Simulation summary

Within r2SCAN+rVV10, K3TaBr8 (space group P63mc, No. 186) is found to have an energy above hull (E_hull) of 48 meV/atom, a cohesive energy Ec of 3.39 eV per atom, a crystallographic density Dx of 3.99 g/cc and a formation enthalpy with spin-orbit coupling of -1.479 eV per atom.

CaInGa6 (space group Pmm2, No. 25) was studied in r²SCAN (remark: metallic, and in good metals electrons carry most of the heat), where its Pugh's ductility index (B/G) equals 2.86, its longitudinal sound velocity vL equals 3.67 km/s, its shear sound velocity equals 1.79 km/s, its average elastic wave velocity vm equals 2.01 km/s, its Debye temperature equals 219 K and its lower limit of lattice thermal conductivity equals 0.54 W m-1 K-1.

Within r²SCAN, Zr2Fe3Ga (space group P63/mmc, No. 194) is found to have a zirconium 4d occupation number per atom of 3.2, a zirconium 4d band centre (filled states only, Fermi level at zero) of -2.07 eV, an iron 3d occupation number per atom of 6.7, an iron 3d band centre (filled states only, Fermi level at zero) of -2.45 eV, a gallium 4s occupation number per atom of 1.2 and a gallium 4s band centre (filled states only, Fermi level at zero) of -7.25 eV.

SrBiAs (space group P21/m) was studied in r2SCAN+rVV10, where its elastic modulus c11 equals 86.1 GPa, its elastic modulus c12 equals 40.9 GPa, its elastic modulus c13 equals 26.7 GPa, its elastic modulus c22 equals 71.3 GPa, its elastic modulus c23 equals 7.4 GPa and its elastic modulus c33 equals 60.4 GPa.

Fe2Rh5Ir5 (space group P-1) was studied in r²SCAN, where its average Fe Bader charge equals 0.81 e, its average Rh Bader charge equals -0.06 e and its average Ir Bader charge equals -0.26 e.

NbPd2Te3 (space group P21/m, No. 11) was studied in r2SCAN+rVV10, where its bare intraband plasma frequency ħω_p equals 2.36 eV, its minimum unscreened ħω_p over polarizations equals 1.10 eV, its lowest plasmon energy ħω_pl equals 16.74 eV, its solar absorptance αs (opaque) equals 55 %, its daylight transmission at 10 nm thickness equals 28 % and its width of the photon-energy range with hyperbolic dispersion equals 0.00 eV.

Rh6Cu5Sb (space group Cmmm, No. 65) was studied in r²SCAN, where its Fermi-level DOS including spin-orbit effects equals 1.06 per eV per atom.

La4Mg3 (space group I4/mmm, No. 139) was studied in r²SCAN, where its maximum ρλ over the transport axes equals 19.7 ×10⁻¹⁶ Ω m².

Sc4Rh2ZnGa (space group R-3m, No. 166) was studied in r²SCAN, where its elastic modulus c11 equals 178 GPa, its elastic modulus c12 equals 85.7 GPa, its elastic modulus c13 equals 80.0 GPa, its elastic modulus c33 equals 182 GPa, its elastic modulus c44 equals 42.3 GPa and its elastic modulus c14 equals -7.1 GPa.

CaZn2Ga3 (space group P6/mmm, No. 191) was studied in r²SCAN, where its average Ca Bader charge equals 1.39 e, its average Zn Bader charge equals -0.14 e and its average Ga Bader charge equals -0.37 e.

Within r2SCAN+rVV10, K4BiF (space group Cmcm, No. 63) is found to have a nearest-neighbour bond length d(K–F) of 2.55 Å and a nearest-neighbour bond length d(K–Bi) of 3.64 Å.

Within r²SCAN, MgZr3Rh4 (space group R-3m) is found to have an optical dielectric constant (real part, 633 nm) of 2.9 and an imaginary relative permittivity (2nk) at 633 nm of 12.